[HSE06 (partly with r2SCAN force constants) + T-matrix and Boltzmann transport] 4H-silicon carbide, Sc atom occupying a C lattice site, 4H, h-site C, charge +3, 2 unpaired electrons, Sc off-site, interstitial-plus-vacancy-like, no free-carrier scattering, 1×10²⁰ cm⁻³, direction-averaged (remark: the same calculation in r2SCAN missed its lab check on dopants that give free carriers; leaves out scattering by the defect's spin or reorientation; from a small supercell, whose images affect the defect strongly): lattice thermal conductivity at 300 K with defect scattering from the mass difference only = 297 W/m-K
[HSE06 (partly with r2SCAN force constants) + T-matrix and Boltzmann transport] monoclinic gallium oxide, Nb atom occupying a Ga lattice site, octahedral Ga site, charge state +1, 1 unpaired electron, no free-carrier scattering, direction-averaged (remark: the same calculation in r2SCAN missed its lab check on dopants that give free carriers; the defect's scattering is probably a little low; leaves out scattering by the defect's spin or reorientation): lattice thermal conductivity at 300 K for a defect concentration of 1 × 10¹⁷ cm⁻³ = 16.2 W/m-K, 300 K lattice thermal conductivity at a defect density of 1E18 cm-3 = 16.2 W/m-K, lattice heat conductivity for 1 × 10¹⁹ defects per cubic centimeter at 300 K = 16.1 W/m-K, lattice contribution to the thermal conductivity at 300 K with 1 × 10²⁰ defects per cm³ = 15.1 W/m-K, lattice thermal conductivity at 300 K for a defect concentration of 1 × 10²¹ cm⁻³ = 10.9 W/m-K
[HSE06 (partly with r2SCAN force constants) + T-matrix and Boltzmann transport] zinc-blende Ge0.5Si0.5, Ir atom occupying a Ge lattice site, modeled as ordered, uncharged defects at 1E20/cm³, 1 unpaired e⁻ each (remark: the same calculation in r2SCAN missed its lab check; leaves out scattering by the defect's spin or reorientation; from a small supercell, whose images affect the defect strongly; the real, disordered material conducts heat much less well): lattice thermal conductivity at 300 K with defect scattering from the mass difference only = 49.8 W/m-K, κ_lat at 300 K with the defect modeled as a pure force-constant perturbation = 36.8 W/m-K
[HSE06 (partly with r2SCAN force constants) + T-matrix and Boltzmann transport] wurtzite AlN (P63mc), W on Al's site, charge +2, 1 unpaired electron, no free-carrier scattering, 1e20 defects/cm³, averaged over directions (remark: the same calculation in r2SCAN missed its lab check on dopants that give free carriers; the defect's scattering is probably a little low; leaves out scattering by the defect's spin or reorientation; from a small supercell, whose images affect the defect strongly; the force constants are rough): κ_lat at 300 K with the defect modeled as a pure force-constant perturbation = 150 W/m-K